Sr2Pd3InGe4 (P-4m2); v2-sregTM; density of states within about 0.4 eV of the Fermi energy 0.426 states/eV per atom
SrCaAg (I4mm); optPBE-vdW; wavenumber of the lowest-lying optical phonon at the Brillouin zone centre (negative if imaginary) 75.34 cm⁻¹
chalcopyrite CuGaS2 (I-42d), Rh substituting for Ga, 1 in 8; GGA-PBEsol; substitution energy E_sub 2.1 eV
Co3GaAl2 (P4/mmm); DFT-LDA (remark: doubtful: it includes the strain energy of another functional's geometry); formation energy per atom -0.6 eV atom⁻¹